DFT results

hexagonal Sm3MnAlS7 (P63) | r²SCAN | bulk modulus 64 GPa